crystal & system & theory & remark & result \\
\hline
Be-doped SiGe (F-43m, 3.7×10²⁰ cm⁻³, 1.56% of Ge sites substituted) & ordered-alloy model without spin-orbit coupling, periodic arrangement of neutral dopant atoms, undoped bulk r2SCAN cell dimensions & r2SCAN & not checked against measurements & Fermi level below the valence band edge (undoped host with as many holes in rigid bands) 0.296 eV; density of states at the Fermi level (undoped host with as many holes in rigid bands) 4e+21 per eV per cm³ \\
2H-WSe2 (P63/mmc) with Sb on 2.08% of the Se sites (6.7×10²⁰ cm⁻³) & bulk layered crystal, periodic array of neutral dopants, at the undoped r2SCAN+rVV10 lattice, no spin-orbit coupling & TASK on r2SCAN+rVV10 geometries & not checked against measurements; the sampled k-points may miss some valleys & Fermi level below the valence band edge (undoped host with as many holes in jellium) 0.300 eV \\
crystalline ZnTe (F-43m) containing 6.25 As_Te impurities per hundred Te sites (1.1×10²¹ cm⁻³) & regular array of uncharged dopant atoms, r2SCAN+rVV10-optimized cell of the undoped host, spin-orbit effects omitted & r2SCAN & not checked against measurements & Fermi level below the valence band edge (undoped host with as many holes in jellium) 0.250 eV \\
P-4m2 phase of GaAlAs$_2$ with beryllium substituted for 6.25% of its gallium atoms (6.8×10²⁰ dopants per cm³) & ordered-alloy model without spin-orbit coupling, periodic arrangement of neutral dopant atoms, undoped bulk r2SCAN cell dimensions & HSE06 on r2SCAN geometries & not checked against measurements & Fermi level below the valence band edge (undoped host with as many holes in jellium) 0.200 eV \\